Computed values

formula	symmetry	functional	lowest optical phonon at the zone centre (negative if imaginary) [cm⁻¹]
copper mercury oxide Cu4HgO5	I4/m	DFT (PBEsol)	-43.50
CaHg4S3Te2	R3m	PET-MAD-S 1.6 (machine-learned potential)	11.67